{"formula": "HfZrO4", "sg": "Pc", "case": "Co on Hf's site, polar orthorhombic phase, Hf and Zr in alternate (001) planes, charge -1, spin 2, about C1 symmetry, nucleus: O with 2 Zr at 2.00 to 2.13 Å and 1 Co at 2.01 Å, 2.01 Å from the atom with the most spin", "xc": "r2SCAN on HSE06 geometries", "remark": "in a test radical the isotropic part was over 25% off the all-electron value", "isotropic ¹⁷O hyperfine coupling a [MHz]": -15.9, "axial ¹⁷O hyperfine coupling b (A∥ = a + 2b) [MHz]": -5.02}
{"formula": "monoclinic hafnium oxide", "sg": "P21/c", "case": "yttrium-zirconium pair (Y_Hf–Zr_Hf), charge 0, spin 1/2, about C1 symmetry, nucleus: O with 3 Hf at 2.05 to 2.17 Å, 2.62 Å from the atom with the most spin", "xc": "HSE06", "isotropic ¹⁷O hyperfine coupling a [MHz]": -15.3, "axial ¹⁷O hyperfine coupling b (A∥ = a + 2b) [MHz]": -15.0, "quadrupole coupling eQVzz/h of ¹⁷O [MHz]": -1.33, "field-gradient asymmetry η": 0.76, "net spin on the atom (in its Voronoi cell) [electrons]": 0.087, "net s spin on the atom (in its PAW sphere) [electrons]": 0.003}
{"formula": "alpha-quartz SiO2", "sg": "P3221", "case": "C on O's site next to interstitial Na, charge 0, spin 1/2, about C1 symmetry, nucleus: O with 2 Si at 1.61 to 1.62 Å, 2.79 Å from the atom with the most spin", "xc": "PBEsol on HSE06 geometries", "isotropic ¹⁷O hyperfine coupling a [MHz]": -2.39, "axial ¹⁷O hyperfine coupling b (A∥ = a + 2b) [MHz]": -5.89, "quadrupole coupling eQVzz/h of ¹⁷O [MHz]": -4.93, "net spin on the atom (in its Voronoi cell) [electrons]": 0.035}
{"formula": "alpha-Al2O3", "sg": "R-3c", "case": "Ca on Al's site next to Ge on Al's site, charge +2, spin 1, about C1 symmetry, nucleus: O with 3 Al at 1.86 to 1.94 Å, 1 O at 2.13 Å and 1 Ca at 2.15 Å, 5.82 Å from the atom with the most spin", "xc": "HSE06", "isotropic ¹⁷O hyperfine coupling a [MHz]": -33.9, "axial ¹⁷O hyperfine coupling b (A∥ = a + 2b) [MHz]": -36.4, "quadrupole coupling eQVzz/h of ¹⁷O [MHz]": -6.86, "field-gradient asymmetry η": 0.28, "net spin on the atom (in its Voronoi cell) [electrons]": 0.436, "net s spin on the atom (in its PAW sphere) [electrons]": 0.011}
{"formula": "beta-gallium oxide", "sg": "C2/m", "case": "carbon in an interstitial position (C_i), charge +1, spin 1/2, about C1 symmetry, nucleus: O with 1 C at 1.34 Å and 2 Ga at 1.93 to 2.05 Å, 1.34 Å from the atom with the most spin", "xc": "PBEsol on HSE06 geometries", "remark": "this charge is never the stable one", "isotropic ¹⁷O hyperfine coupling a [MHz]": -1.55, "axial ¹⁷O hyperfine coupling b (A∥ = a + 2b) [MHz]": -13.1, "net spin on the atom (in its Voronoi cell) [electrons]": 0.077}
{"formula": "monoclinic zirconia", "sg": "P21/c", "case": "silicon-oxygen pair (Si_Zr–O_i), charge +1, spin 1/2, about C1 symmetry, nucleus: O with 1 Si at 1.78 Å and 2 Zr at 2.10 to 2.22 Å, 2.3 Å from the atom with the most spin", "xc": "DD-PBE0 on HSE06 geometries", "isotropic ¹⁷O hyperfine coupling a [MHz]": -13.7, "axial ¹⁷O hyperfine coupling b (A∥ = a + 2b) [MHz]": -13.8, "quadrupole coupling eQVzz/h of ¹⁷O [MHz]": -3.05, "net spin on the atom (in its Voronoi cell) [electrons]": 0.079}
{"formula": "magnesium oxide", "case": "nitrogen-titanium pair (N_O–Ti_Mg), charge +2, spin 1/2, about C2v symmetry, nucleus: O with 1 Ti at 1.98 Å and 5 Mg at 2.14 to 2.28 Å, 2.81 Å from the atom with the most spin, mean of 4 alike", "xc": "DD-PBE0 on HSE06 geometries", "isotropic ¹⁷O hyperfine coupling a [MHz]": -3.10, "axial ¹⁷O hyperfine coupling b (A∥ = a + 2b) [MHz]": -3.43, "quadrupole coupling eQVzz/h of ¹⁷O [MHz]": -0.91, "net spin on the atom (in its Voronoi cell) [electrons]": 0.017}